At the MACE-MPA-0 (machine-learned potential) level, Y2ScIn3Se6 (C2/m, No. 12) shows an isotropic shear modulus μ (Hill approximation) of 22.06 GPa, an isotropic Young's modulus in the Voigt–Reuss–Hill (VRH) scheme of 54.05 GPa, a frequency of the highest optical mode at Γ in the computed cell of 223.2 cm-1, an E_mix (ref. ScInSe2 and YInSe2, both R-3m) of 6.106 meV/atom, a VRH Poisson's ratio of 0.225 and an aggregate compressional wave velocity VP of 3.485 km/s.
According to PET-OMAD-S (machine-learned potential), Ba3SrN4Cl2 (P1, No. 1) has an isotropic shear modulus μ (Hill approximation) of 21.59 GPa, an isotropic Young's modulus in the Voigt–Reuss–Hill (VRH) scheme of 54.99 GPa, a frequency of the highest optical mode at Γ in the computed cell of 1306 cm-1, an E_mix (ref. Sr2N2Cl and Ba2N2Cl, both C2/c) of 7.641 meV/atom, a VRH Poisson's ratio of 0.274 and an aggregate compressional wave velocity VP of 3.818 km/s.
At the PBEsol level, Ga3Al5As4Bi4 (R3m, No. 160) shows an isotropic shear modulus μ (Hill approximation) of 28.88 GPa, an isotropic Young's modulus in the Voigt–Reuss–Hill (VRH) scheme of 73.32 GPa, an elastic constant C11 of 96.29 GPa, an elastic constant C12 of 32.68 GPa, an elastic constant C13 of 27.84 GPa and an elastic constant C33 of 107.5 GPa.
According to MACE-MPA-0 (machine-learned potential), MgGa3O (Pm-3m, No. 221) (remark: doubtful: the cell is unstable against strain in DFT) has an isotropic shear modulus μ (Hill approximation) of 12.66 GPa, an isotropic Young's modulus in the Voigt–Reuss–Hill (VRH) scheme of 35.59 GPa, an elastic constant C11 of 101.2 GPa, an elastic constant C12 of 43.73 GPa, an elastic constant C44 of 6.77 GPa and a VRH Poisson's ratio of 0.406.
According to MACE-MPA-0 (machine-learned potential), Na2AuCuTe2 (P-6m2, No. 187) has an isotropic shear modulus μ (Hill approximation) of 12.13 GPa, an isotropic Young's modulus in the Voigt–Reuss–Hill (VRH) scheme of 32.61 GPa, an elastic constant C11 of 98.11 GPa, an elastic constant C12 of 59.31 GPa, an elastic constant C13 of 13.26 GPa and an elastic constant C33 of 28.63 GPa.
According to rVV10, MgV2Br6 (C2/m, No. 12) (remark: not the ground state) has an isotropic shear modulus μ (Hill approximation) of 13.07 GPa, an isotropic Young's modulus in the Voigt–Reuss–Hill (VRH) scheme of 33.43 GPa, a maximum local spin moment of 2.669 μ_B and a VRH Poisson's ratio of 0.278.
According to SevenNet-l3i5 (machine-learned potential), Zn4SSeTe2 (P3m1, No. 156) has an isotropic shear modulus μ (Hill approximation) of 18.32 GPa, an isotropic Young's modulus in the Voigt–Reuss–Hill (VRH) scheme of 48.94 GPa, an elastic constant C11 of 72.09 GPa, an elastic constant C12 of 41.07 GPa, an elastic constant C13 of 31.86 GPa and an elastic constant C33 of 93.64 GPa.
At the PET-OMat-S (machine-learned potential) level, TiMnRhPb (F-43m, No. 216) shows an isotropic shear modulus μ (Hill approximation) of 62.59 GPa, an isotropic Young's modulus in the Voigt–Reuss–Hill (VRH) scheme of 167.0 GPa, an elastic constant C11 of 239.5 GPa, an elastic constant C12 of 131.9 GPa, an elastic constant C44 of 69.26 GPa and a VRH Poisson's ratio of 0.334.
According to MACE-MPA-0 (machine-learned potential), CdZn4STe4 (I-4) has an isotropic shear modulus μ (Hill approximation) of 19.70 GPa, an isotropic Young's modulus in the Voigt–Reuss–Hill (VRH) scheme of 51.61 GPa, an elastic constant C11 of 66.90 GPa, an elastic constant C12 of 31.37 GPa, an elastic constant C13 of 37.40 GPa and an elastic constant C33 of 60.51 GPa.
According to PET-MAD-S 1.6 (machine-learned potential), GaAlBi2 (I-42d) has an isotropic shear modulus μ (Hill approximation) of 23.48 GPa, an isotropic Young's modulus in the Voigt–Reuss–Hill (VRH) scheme of 59.73 GPa, an elastic constant C11 of 64.30 GPa, an elastic constant C12 of 33.62 GPa, an elastic constant C13 of 33.34 GPa and an elastic constant C33 of 63.57 GPa.
According to SevenNet-l3i5 (machine-learned potential), AgLa2C3O9F (P-6m2, No. 187) has an isotropic shear modulus μ (Hill approximation) of 26.84 GPa, an isotropic Young's modulus in the Voigt–Reuss–Hill (VRH) scheme of 73.38 GPa, an elastic constant C11 of 153.3 GPa, an elastic constant C12 of 85.22 GPa, an elastic constant C13 of 55.91 GPa and an elastic constant C33 of 133.8 GPa.
According to HSE06, Sc6Zn2CO (Fm-3m) has an isotropic shear modulus μ (Hill approximation) of 84.81 GPa, an isotropic Young's modulus in the Voigt–Reuss–Hill (VRH) scheme of 199.6 GPa, a frequency of the highest optical mode at Γ in the computed cell of 571.8 cm-1, a VRH Poisson's ratio of 0.177, an aggregate compressional wave velocity VP of 7.259 km/s and a polycrystalline transverse sound velocity of 4.549 km/s.
At the PBEsol level, CaOsRuO6 (P312) (remark: doubtful) shows an isotropic shear modulus μ (Hill approximation) of 42.77 GPa, an isotropic Young's modulus in the Voigt–Reuss–Hill (VRH) scheme of 112.8 GPa, an elastic constant C11 of 220.7 GPa, an elastic constant C12 of 127.2 GPa, an elastic constant C13 of 68.23 GPa and an elastic constant C33 of 95.55 GPa.
According to PET-OMat-S (machine-learned potential), B4P2AsSb (Amm2, No. 38) has an isotropic shear modulus μ (Hill approximation) of 112.4 GPa, an isotropic Young's modulus in the Voigt–Reuss–Hill (VRH) scheme of 261.5 GPa, a VRH Poisson's ratio of 0.163, an empirically predicted hardness HV of 16.98 GPa, an aggregate compressional wave velocity VP of 7.855 km/s and a polycrystalline transverse sound velocity of 4.985 km/s.
At the PET-OMat-S+D3(BJ) (machine-learned potential) level, InAl6Sb7 (R3m) shows an isotropic shear modulus μ (Hill approximation) of 26.04 GPa, an isotropic Young's modulus in the Voigt–Reuss–Hill (VRH) scheme of 66.94 GPa, an elastic constant C11 of 91.40 GPa, an elastic constant C12 of 35.01 GPa, an elastic constant C13 of 28.83 GPa and an elastic constant C33 of 99.89 GPa.
According to MACE-MPA-0+D3(BJ) (machine-learned potential), LiMgGaO3 (Imm2) has an isotropic shear modulus μ (Hill approximation) of 109.5 GPa, an isotropic Young's modulus in the Voigt–Reuss–Hill (VRH) scheme of 266.1 GPa, a VRH Poisson's ratio of 0.215, an aggregate compressional wave velocity VP of 8.067 km/s, a polycrystalline transverse sound velocity of 4.861 km/s and a ΘD (elastic) of 772.4 K.
At the MACE-MPA-0 (machine-learned potential) level, Al2In3NAs4 (Cm, No. 8) shows an isotropic shear modulus μ (Hill approximation) of 26.74 GPa, an isotropic Young's modulus in the Voigt–Reuss–Hill (VRH) scheme of 70.87 GPa, a frequency of the highest optical mode at Γ in the computed cell of 613.4 cm-1, an E_mix (ref. In5NAs4 and Al5NAs4, both Imm2) of 4.727 meV/atom, a VRH Poisson's ratio of 0.325 and an empirically predicted hardness HV of 4.037 GPa.
At the PBEsol level, LaPtSbO6 (P312, No. 149) shows an isotropic shear modulus μ (Hill approximation) of 52.03 GPa, an isotropic Young's modulus in the Voigt–Reuss–Hill (VRH) scheme of 139.6 GPa, an elastic constant C11 of 245.6 GPa, an elastic constant C12 of 139.4 GPa and an elastic constant C13 of 108.2 GPa.
At the PET-OMat-S (machine-learned potential) level, Ca4GeAs (P4/mmm, No. 123) shows an isotropic shear modulus μ (Hill approximation) of 24.74 GPa, an isotropic Young's modulus in the Voigt–Reuss–Hill (VRH) scheme of 60.59 GPa, an elastic constant C11 of 68.41 GPa, an elastic constant C12 of 30.83 GPa, an elastic constant C13 of 11.00 GPa and an elastic constant C33 of 87.62 GPa.
According to PET-OMat-S (machine-learned potential), LaPtAlSi2 (I4mm, No. 107) has an isotropic shear modulus μ (Hill approximation) of 47.73 GPa, an isotropic Young's modulus in the Voigt–Reuss–Hill (VRH) scheme of 124.6 GPa, an elastic constant C11 of 163.8 GPa, an elastic constant C12 of 59.52 GPa, an elastic constant C13 of 88.22 GPa and an elastic constant C33 of 167.4 GPa.
At the MACE-MPA-0 (machine-learned potential) level, AuScS2 (R-3m, No. 166) shows an isotropic shear modulus μ (Hill approximation) of 24.63 GPa, an isotropic Young's modulus in the Voigt–Reuss–Hill (VRH) scheme of 66.37 GPa, an elastic constant C11 of 81.24 GPa, an elastic constant C12 of 36.27 GPa, an elastic constant C13 of 66.29 GPa and an elastic constant C33 of 275.2 GPa.
At the PBEsol level, ZnHfF6 (R-3, No. 148) shows an isotropic shear modulus μ (Hill approximation) of 13.63 GPa, an isotropic Young's modulus in the Voigt–Reuss–Hill (VRH) scheme of 23.76 GPa, an elastic constant C11 of 28.62 GPa, an elastic constant C12 of -21.35 GPa and an elastic constant C13 of 3.42 GPa.
At the PET-OMat-S+D3(BJ) (machine-learned potential) level, LiCdTeI (R3m, No. 160) shows an isotropic shear modulus μ (Hill approximation) of 7.30 GPa, an isotropic Young's modulus in the Voigt–Reuss–Hill (VRH) scheme of 19.95 GPa, an elastic constant C11 of 42.76 GPa, an elastic constant C12 of 23.17 GPa, an elastic constant C13 of 16.96 GPa and an elastic constant C33 of 30.43 GPa.
According to optB88-vdW, Hf3S3SeTe2 (P31m) has an isotropic shear modulus μ (Hill approximation) of 22.27 GPa, an isotropic Young's modulus in the Voigt–Reuss–Hill (VRH) scheme of 54.95 GPa, an elastic constant C11 of 114.6 GPa, an elastic constant C12 of 24.08 GPa and an elastic constant C13 of 10.65 GPa.
According to MACE-MPA-0 (machine-learned potential), Ti2MoGe2Si4 (C222, No. 21) has an isotropic shear modulus μ (Hill approximation) of 119.2 GPa, an isotropic Young's modulus in the Voigt–Reuss–Hill (VRH) scheme of 289.9 GPa, a VRH Poisson's ratio of 0.217, an aggregate compressional wave velocity VP of 7.591 km/s, a polycrystalline transverse sound velocity of 4.565 km/s and a ΘD (elastic) of 616.5 K.
At the PET-OMat-S (machine-learned potential) level, KGeAs (R3m, No. 160) shows an isotropic shear modulus μ (Hill approximation) of 18.80 GPa, an isotropic Young's modulus in the Voigt–Reuss–Hill (VRH) scheme of 46.33 GPa, an elastic constant C11 of 60.63 GPa, an elastic constant C12 of 15.75 GPa, an elastic constant C13 of 13.41 GPa and an elastic constant C33 of 53.84 GPa.
At the HSE06 level, YNiBi (P63/mmc, No. 194) shows an isotropic shear modulus μ (Hill approximation) of 30.90 GPa, an isotropic Young's modulus in the Voigt–Reuss–Hill (VRH) scheme of 82.79 GPa, an elastic constant C11 of 147.1 GPa, an elastic constant C12 of 105.9 GPa, an elastic constant C13 of 52.25 GPa and an elastic constant C33 of 100.4 GPa.
At the PBEsol+SOC level, RbSnH (P21/m, No. 11) shows an isotropic shear modulus μ (Hill approximation) of 8.00 GPa, an isotropic Young's modulus in the Voigt–Reuss–Hill (VRH) scheme of 20.17 GPa, a VRH Poisson's ratio of 0.261, an aggregate compressional wave velocity VP of 2.525 km/s and a polycrystalline transverse sound velocity of 1.437 km/s.
At the PBEsol level, Cd2HgSTe2 (Imm2, No. 44) shows an isotropic shear modulus μ (Hill approximation) of 14.02 GPa, an isotropic Young's modulus in the Voigt–Reuss–Hill (VRH) scheme of 38.22 GPa, a VRH Poisson's ratio of 0.363, an aggregate compressional wave velocity VP of 3.196 km/s, a polycrystalline transverse sound velocity of 1.483 km/s and a ΘD (elastic) of 158.4 K.
According to PET-MAD-S 1.6 (machine-learned potential), Cu4AlSn (F-43m) has an isotropic shear modulus μ (Hill approximation) of 41.64 GPa, an isotropic Young's modulus in the Voigt–Reuss–Hill (VRH) scheme of 111.1 GPa, an elastic constant C11 of 149.2 GPa, an elastic constant C12 of 93.25 GPa, an elastic constant C44 of 54.36 GPa and a VRH Poisson's ratio of 0.335.
At the SevenNet-0 (machine-learned potential) level, BaAuIn2Ge (I4mm, No. 107) shows an isotropic shear modulus μ (Hill approximation) of 8.18 GPa, an isotropic Young's modulus in the Voigt–Reuss–Hill (VRH) scheme of 22.94 GPa, an elastic constant C11 of 47.05 GPa, an elastic constant C12 of 32.21 GPa, an elastic constant C13 of 34.33 GPa and an elastic constant C33 of 54.45 GPa.
At the MACE-MPA-0+D3(BJ) (machine-learned potential) level, As4Se4I3Br (Cm, No. 8) shows an isotropic shear modulus μ (Hill approximation) of 9.90 GPa, an isotropic Young's modulus in the Voigt–Reuss–Hill (VRH) scheme of 26.21 GPa, a frequency of the highest optical mode at Γ in the computed cell of 250.7 cm-1, an E_mix (ref. AsSeBr and AsSeI, both P21/m) of 1.671 meV/atom and a VRH Poisson's ratio of 0.324.